DFT results

Hf5P2Te4 [R-3m] by HSE06 → calculated band gap 0.00 eV
lithium hexahydroxostannate [P2_1/c] by GW (G0W0@r2SCAN) → calculated band gap 7.42 eV
cerium silver bromide (CeAgBr6) [P-1] by HSE06 → calculated band gap 1.00 eV
C5H4N4O [P2_1/c] by r2SCAN+rVV10 → calculated band gap 3.28 eV
K2TiI4Cl2 [C2/m] by HSE06 → calculated band gap 1.72 eV
francium silver plutonium sulfide (FrAgPuS3) [Cmcm] by HSE06 → calculated band gap 1.31 eV
potassium copper indium fluoride (K2Cu3InF12) [C2/m] by r²SCAN → calculated band gap 0.00 eV
cesium plutonium fluoride (CsPuF4) [Pnma] by r2SCAN+U → calculated band gap 1.66 eV
Ag2SbTe3 [Immm] by r2SCAN+rVV10 → calculated band gap 0.00 eV
BaCa2MgTe4 [Cmcm] by HSE06 → calculated band gap 2.07 eV
Ca4Se3 [R-3m] by HSE06 → calculated band gap 0.00 eV
cadmium indium bromide (CdIn6Br8) [R-3] by r2SCAN+rVV10 → calculated band gap 2.38 eV
CeU2O7 [C2/m] by HSE06 → calculated band gap 1.77 eV
lithium vanadium cobalt antimonide (LiV3Co4Sb4) [I-42m] by r²SCAN → calculated band gap 0.65 eV
Sr3Si8P14 [P2_1/c] by HSE06 → calculated band gap 1.57 eV
NaAuBr4·2H2O [Pnma] by HSE06 → calculated band gap 1.90 eV